According to GW (G0W0@PBEsol), monoclinic Ca4Zn4AsP3H4 (space group Cm, no. 8) has a computed bandgap energy of 1.7 eV. According to DFT-PBEsol, neutral antisite Nb on the Mo sublattice (site 1 of 6) in orthorhombic NbMo11Al4 (space group Amm2, no. 38) (32-atom supercell, referenced to the pure elements) has a formation enthalpy of 0.0 eV. According to DFT-HSE06, the (001) surface of CoNi (space group Pnma) (9.9 Å film) (remark: doubtful) has a density of states within about 0.2 eV of the Fermi energy of 0.242 states/eV per atom and a spin polarisation near the Fermi level of 10.64 %. At the DFT-r2SCAN level, a neutral C vacancy defect (site 5 of 6) in triclinic Ta3Nb2TiC6 (space group P1, no. 1) (calculated in a cell of 24 atoms) shows a density of states within about 0.4 eV of the Fermi energy of 0.315 states/eV per atom. According to DFT-r2SCAN, a Sc atom occupying a Ca lattice site (8-fold site) in tetragonal Ca4MgAg5 (space group P4/mmm, no. 123) (1 of 16 replaced) has an a-axis length of 3.590 angstrom, a unit-cell parameter c of 18.14 angstrom, a ⟨dNN⟩ (dopant site, 8-fold coordination) of 2.944 angstrom and a lattice volume change on a per-atom basis of -1.147 %. According to SG4, monoclinic Ba6Au3Cu9Zn2As10 (space group P2, no. 3) (long dopant–dopant distance) has a density of states within about 0.4 eV of the Fermi energy of 0.319 states/eV per atom. At the PET-OMat-S (machine-learned potential) level, B19 MoRh shows a formation energy per atom of -0.2 eV atom⁻¹. At the r2SCAN+D3(BJ) level, an isolated sheet of monoclinic ScSbSeTe2 (space group C2/m, no. 12) (1-layer) shows a cleavage energy Ecl of 0.3 J/m². At the DFT (LDA) level, a neutral Cu vacancy (next to 2 Cu and 8 Zn) in MgCu3Zn9 (space group P-1) (26-atom cell) shows a density of states within about 0.4 eV of the Fermi energy of 0.251 states/eV per atom. According to SevenNet-0 (machine-learned potential), CaIrAl3Ga3 (space group P4mm) has an arithmetic mean of the Voigt and Reuss shear moduli of 16.31 GPa, a VRH-averaged elastic modulus E of 45.77 GPa, a highest Gamma-point phonon wavenumber of the calculated cell of 325.9 cm^-1, a CaIrGa6–CaIrAl6 mixing energy (P4/mmm endmembers as reference) of -31.85 meV/atom, a Poisson's ratio from the Hill-averaged bulk and shear moduli of 0.403 and a polycrystalline longitudinal elastic wave velocity vl of 4.217 km/s. At the DFT-PBEsol level, the (11-20) surface of GdB2 (space group P6/mmm) (6.5 Å film) shows an electron work function of 2.5 eV. According to DFT-PBEsol, Ca2Mg3Ag (space group P63/mmc) has a density of states within about 0.4 eV of the Fermi energy of 0.623 states/eV per atom. At the r2SCAN+D3(BJ) level, neutral O in an interstitial position in rhombohedral BaSrNCl (space group R3m, no. 160) (28-atom supercell, referenced to the pure elements) shows a formation enthalpy of -2.8 eV. According to DFT-PBEsol, the tetragonal Zr2Ta3C5 (001) surface (space group I4/mmm, no. 139) (11.3 Å thick layer) has a surface energy γ of 1.8 J/m². At the DFT-PBEsol level, a slab model of the (100) surface of MgAgCu2 (thickness ≈ 10 Å, indexed as {110} in the underlying tetragonal cell, Pd substituted for the outermost Ag) shows a mean nearest-neighbour distance of 2.623 angstrom, a height difference Δz between the highest and lowest atoms of 8.047 angstrom and a minimum distance d_min from a substitution site to any atom in the rest of the slab of 2.615 angstrom. At the DFT-r2SCAN level, Pd4Ag3 (space group C2/m) shows a mean atomic volume of 16 Å^3/atom.